Computed values

When TiNbCo4 [#216] (+3% biaxial strain in the (110) plane) is calculated with revPBE, the average DOS within approximately ±0.2 eV of the Fermi level is 1.614 states/eV per atom.

We ran PBE on Ag2Li3F5 [#139] (at 6 GPa) (remark: doubtful) and found that its average DOS within approximately ±0.2 eV of the Fermi level is 0.210 states/eV per atom.